Simulation summary

ThAu2 (P6/mmm); r2SCAN+rVV10; G: 39 GPa; Young's modulus (Y): 105 GPa
FeYSbO6 (P312, no. 149); r2SCAN+U; G: 69 GPa; Young's modulus (Y): 179 GPa
Hg2TlSbTe4 (P-3m1, no. 164); r2SCAN+rVV10; G: 10.8 GPa; Young's modulus (Y): 29.6 GPa
BiSc (P6_3/mmc, no. 194), NSP calculation; r2SCAN; G: 38 GPa; Young's modulus (Y): 96 GPa
Al5Ba2Si3 (P4mm, no. 99), NSP calculation; r2SCAN; G: 28 GPa; Young's modulus (Y): 71 GPa
PtCs2Kr (Fm-3m, no. 225); r2SCAN+rVV10; G: 9 GPa; Young's modulus (Y): 24 GPa
Nb3KO8 (P2_1/m, no. 11); r2SCAN+rVV10; G: 22.3 GPa; Young's modulus (Y): 60.4 GPa
ZrMgS2 (P6_3/mmc, no. 194); r2SCAN; G: 70 GPa; Young's modulus (Y): 173 GPa